First-principles data

We ran r2SCAN+rVV10 on Zn/Mo co-substituted Pca2₁ ZrO2 (Zn on 6.25% of cation sites, Mo on 6.25% of cation sites) (zero stress, single Zr28Zn2Mo2O64 SQS, lowest-energy unconstrained switching path found, 32 f.u. reversed) (remark: not checked against measurements; the saddle is unconfirmed; its saddle is one of uniform reversal) and found that its polarization reversal barrier is 10.6 meV per formula unit.
We ran r2SCAN on wurtzite AlN with Ca on 16.7% of the cation sites and Zr on 16.7% of the cation sites ((0001) film at +2% biaxial strain, one quasi-random Al32Ca8Zr8N48 cell, uniform polarization reversal through the layered hexagonal structure) (remark: not checked against measurements) and found that its polarization reversal barrier is 208.0 meV per formula unit, its end-point energy difference of the switching path (final minus initial) at fixed dopant arrangement is -16.0 meV per formula unit and its P_sp (half the switching charge along c) is 100.1 μC cm⁻².
When polar orthorhombic (Pca21) HfO2 with Ba on 6.25% of the cation sites and Mo on 6.25% of the cation sites (stress-free, one quasi-random Hf28Ba2Mo2O64 cell, uniform polarization reversal with oxygen crossing the cation planes, through Pbcm) is calculated with PBEsol (remark: not checked against measurements), the polarization reversal barrier is 127.4 meV per formula unit, the end-point energy difference of the switching path (final minus initial) at fixed dopant arrangement is 4.4 meV per formula unit and the P_sp (half the switching charge along c) is 70.1 μC cm⁻².
When Ba-doped polar orthorhombic Hf0.5Zr0.5O2 (Pca2₁) with Ba on 3.12% of cation sites and charge-compensating vacancies on 1.56% of O sites ((001)-oriented film at -1% epitaxial strain, biaxial, one Zr16Hf15BaO63 special quasirandom structure, uniform switching through the Pbcm phase, oxygen ions passing through the cation planes) is calculated with PBEsol (remark: not checked against measurements), the polarization reversal barrier is 139.3 meV per formula unit, the end-point energy difference of the switching path (final minus initial) at fixed dopant arrangement is 0.5 meV per formula unit and the P_sp (half the switching charge along c) is 63.2 μC cm⁻².
When polar orthorhombic (Pca21) HfO2 with Ba on 3.12% of the cation sites and Nb on 6.25% of the cation sites (stress-free, one quasi-random Hf29Nb2BaO64 cell, lowest unconstrained path found for polarization reversal in 32 formula units) is calculated with LDA (remark: not checked against measurements; the saddle is unconfirmed), the polarization reversal barrier is 56.5 meV per formula unit.
We ran PBEsol on wurtzite AlN co-doped with Mg (8.33% of cation sites) and Zr (8.33% of cation sites) ((0001) film with ε_xx = ε_yy = +3% in the film plane, one Al40Mg4Zr4N48 SQS supercell, all dipoles reversed together via the layered hexagonal structure) (remark: not checked against measurements) and found that its polarization reversal barrier is 107.7 meV per formula unit, its end-point energy difference of the switching path (final minus initial) at fixed dopant arrangement is -0.4 meV per formula unit and its P_sp (half the switching charge along c) is 104.3 μC cm⁻².
We ran r2SCAN on Sc/P co-substituted Pca2₁ HfO2 (Sc on 3.12% of cation sites, P on 3.12% of cation sites) (zero stress, single Hf30ScPO64 SQS, lowest-energy unconstrained switching path found, 32 f.u. reversed) (remark: not checked against measurements) and found that its polarization reversal barrier is 45.9 meV per formula unit.
When polar orthorhombic (Pca21) HfO2 with N on 3.12% of the anion sites and H on 3.12% of the anion sites (stress-free, Hf32O60N2H2 cell, uniform polarization reversal with oxygen crossing the cation planes, through Pbcm) is calculated with r2SCAN (remark: not checked against measurements), the polarization reversal barrier is 172.7 meV per formula unit, the end-point energy difference of the switching path (final minus initial) at fixed dopant arrangement is 14.6 meV per formula unit and the P_sp (half the switching charge along c) is 67.6 μC cm⁻².
We ran LDA on wz-Zn0.67Mg0.33O with Ga and compensating vacancies on 8.33% and 4.17% of the cation lattice sites, respectively (zero stress, single Zn26Mg16Ga4O48 SQS, lowest-energy unconstrained switching path found, 48 f.u. reversed) (remark: not checked against measurements) and found that its polarization reversal barrier is 16.2 meV per formula unit.
We ran r2SCAN on wurtzite-structure ZnS with 16.7% of its cation sites occupied by Ca (no applied stress, one quasirandom Zn40Ca8S48 supercell, single-domain homogeneous reversal by way of the h-BN-type structure) (remark: not checked against measurements) and found that its polarization reversal barrier is 241.5 meV per formula unit, its end-point energy difference of the switching path (final minus initial) at fixed dopant arrangement is 1.0 meV per formula unit and its P_sp (half the switching charge along c) is 56.9 μC cm⁻².
When Sc-doped polar orthorhombic ZrO2 (Pca2₁) with Sc on 12.5% of cation sites and charge-compensating vacancies on 3.12% of O sites (-2% biaxially strained (001) film, disorder represented by a single Zr28Sc4O62 SQS, concerted polarization flip along the tetragonal pathway) is calculated with r2SCAN+rVV10 (remark: not checked against measurements; the polar phase is strongly distorted; the path passes a structure below both polar states), the polarization reversal barrier is 8.2 meV per formula unit.
When FE-phase ZrO2 (Pca21) with [Al] = 12.5% of cation sites, compensating [V_O] = 3.12% of O sites and the dopants filling consecutive cation c-planes one by one (no applied stress, Zr28Al4O62 supercell, polarity inversion in 32 f.u. via the lowest-energy unconstrained route found) is calculated with HSE06 on r2SCAN+rVV10 geometries (remark: not checked against measurements; the polar phase is strongly distorted), the polarization reversal barrier is 74.5 meV per formula unit.
When the polar Pca2₁ phase of Hf0.5Zr0.5O2 with 6.25 cat.% Ce ((001) epitaxial film, +3% biaxial strain, alloy modeled by one Hf15Zr15Ce2O64 SQS, polarization reversal of 32 formula units along the lowest path found without constraints) is calculated with r2SCAN+rVV10 (remark: not checked against measurements; the path passes a structure below both polar states; its saddle is one of uniform reversal), the polarization reversal barrier is 6.2 meV per formula unit.
We ran PBEsol on wurtzite GaN with Li on 8.33% of the cation sites and Si on 16.7% of the cation sites (stress-free, one quasi-random Ga36Si8Li4N48 cell, lowest unconstrained path found for polarization reversal in 48 formula units) (remark: not checked against measurements) and found that its polarization reversal barrier is 117.9 meV per formula unit.
We ran r2SCAN+rVV10 on La-doped polar orthorhombic HfO2 (Pca2₁) with La on 6.25% of cation sites and charge-compensating vacancies on 1.56% of O sites ((001)-oriented film at -2% epitaxial strain, biaxial, one Hf30La2O63 special quasirandom structure, uniform switching through the Pbcm phase, oxygen ions passing through the cation planes) (remark: not checked against measurements) and found that its polarization reversal barrier is 145.4 meV per formula unit, its end-point energy difference of the switching path (final minus initial) at fixed dopant arrangement is 5.4 meV per formula unit and its P_sp (half the switching charge along c) is 65.1 μC cm⁻².
We ran LDA on wurtzite Al0.75Sc0.25N with Mg on 2.08% of the cation sites and Zr on 2.08% of the cation sites (stress-free, one quasi-random Al34Sc12ZrMgN48 cell, lowest unconstrained path found for polarization reversal in 48 formula units) (remark: not checked against measurements) and found that its polarization reversal barrier is 70.0 meV per formula unit.
When polar orthorhombic (Pca21) ZrO2 with Ga on 6.25% of the cation sites and compensating vacancies on 1.56% of the O sites ((001) film at +3% biaxial strain, one quasi-random Zr30Ga2O63 cell, lowest unconstrained path found for polarization reversal in 32 formula units) is calculated with LDA (remark: not checked against measurements; the polar phase is strongly distorted), the polarization reversal barrier is 44.5 meV per formula unit.
When La-doped polar orthorhombic ZrO2 (Pca2₁) with La on 6.25% of cation sites and charge-compensating vacancies on 1.56% of O sites (Zr30La2O63 SQS (one configuration), (111) film strained biaxially by -1%, collective polarization reversal with role reversal of polar and spacer layers) is calculated with LDA (remark: not checked against measurements), the polarization reversal barrier is 30.5 meV per formula unit, the end-point energy difference of the switching path (final minus initial) at fixed dopant arrangement is 28.2 meV per formula unit and the P_sp (half the switching charge along c) is 47.1 μC cm⁻².
When wurtzite AlN with Sr on 25% of the cation sites and Sn on 25% of the cation sites (stress-free, one quasi-random Al24Sr12Sn12N48 cell, lowest unconstrained path found for polarization reversal in 48 formula units) is calculated with HSE06 on r2SCAN+rVV10 geometries (remark: not checked against measurements), the polarization reversal barrier is 38.7 meV per formula unit.
When HfO2, polar orthorhombic Pca21 structure, O sublattice 1.56% vacant with no charge compensation (biaxially strained (0%) (001) film, Hf32O63 cell, single-domain reversal with the polar and non-polar spacer layers swapping roles) is calculated with r2SCAN+rVV10 (remark: not checked against measurements), the polarization reversal barrier is 86.5 meV per formula unit, the end-point energy difference of the switching path (final minus initial) at fixed dopant arrangement is 8.3 meV per formula unit and the P_sp (half the switching charge along c) is 54.5 μC cm⁻².
We ran r2SCAN on Lu-doped polar orthorhombic Hf0.5Zr0.5O2 (Pca2₁) with Lu on 6.25% of cation sites and charge-compensating vacancies on 1.56% of O sites ((001) epitaxial film, 0% biaxial strain, alloy modeled by one Hf15Zr15Lu2O63 SQS, polarization reversal of 32 formula units along the lowest path found without constraints) (remark: not checked against measurements; the path passes a structure below both polar states) and found that its polarization reversal barrier is 33.0 meV per formula unit.
When polar orthorhombic (Pca21) HfO2 with Y on 6.25% of the cation sites and compensating vacancies on 1.56% of the O sites, with the dopants filling adjacent cation planes in turn, normal to the polar phase's c axis (stress-free, Hf30Y2O63 cell, lowest unconstrained path found for polarization reversal in 32 formula units) is calculated with HSE06 on r2SCAN+rVV10 geometries (remark: not checked against measurements), the polarization reversal barrier is 51.3 meV per formula unit.